DFT results

formula; space group; theory; remark; enthalpy of mixing ΔH_mix from the P2/m end members Na2LaBiS4 and Na2LaBiSe4 [meV per atom]
Na2LaBiSe2S2; P2/m; r2SCAN+D4; doubtful: it includes the strain energy of another functional's geometry; 21.25
BiLaNa2Se3S; Pm; HSE06 hybrid DFT; doubtful: it includes the strain energy of another functional's geometry; 9.845